Computed values

| Compound | Space group | System | Functional | Result |
|---|---|---|---|---|
| Mg3Se4Zn | P-43m, #215 | temperature: 300 | PBEsol | lattice thermal conductivity in its best direction at 300 K by the Boltzmann equation in PBEsol 12.44 W/(m K); mean lattice thermal conductivity with one isotope of each element at 300 K by the Boltzmann equation in PBEsol 13.06 W/(m K); share of the heat-carrying phonons' scattering that is by four-phonon collisions at 300 K by the Boltzmann equation in PBEsol 17.0 %; free path beyond which half of the heat is carried at 300 K by the Boltzmann equation in PBEsol 116.3 nm; lattice thermal conductivity along a at 300 K by the Boltzmann equation in PBEsol 12.44 W/(m K); lattice thermal conductivity along b at 300 K by the Boltzmann equation in PBEsol 12.44 W/(m K) |
| BiGeTe3 | P-31m | - | r2SCAN+rVV10 | lattice thermal conductivity along a at 300 K by the Boltzmann equation in r2SCAN 2.53 W/(m K); lattice thermal conductivity along b at 300 K by the Boltzmann equation in r2SCAN 2.53 W/(m K); lattice thermal conductivity along c at 300 K by the Boltzmann equation in r2SCAN 0.87 W/(m K); free path beyond which half of the heat is carried at 300 K by the Boltzmann equation in r2SCAN 44.7 nm; mean lattice thermal conductivity with one isotope of each element at 300 K by the Boltzmann equation in r2SCAN 1.99 W/(m K); share of the heat-carrying phonons' scattering that is by four-phonon collisions at 300 K by the Boltzmann equation in r2SCAN 8.7 % |